First-principles data

tantalum niobium germanide (Ta2NbGe6) in C222, (0 0 1) slab, slab thickness = 20.3 Å by vdW-DF-cx → workfunction 4.3 eV
ordered W0.25Mo0.75Se0.5Te1.5 in Pm by rev-vdW-DF2 → volume per atom 24 Å³/atom
magnesium tin oxide (MgSn3O4) in I4mm, two-dimensional crystal, 2 layers thick by PBEsol+D3 (remark: doubtful) → electron affinity 2.4 eV
löllingite (FeAs2), H_i×, 24-site supercell, μ_As at the As-rich limit by DFT (PBEsol) → energy of formation 0.6 eV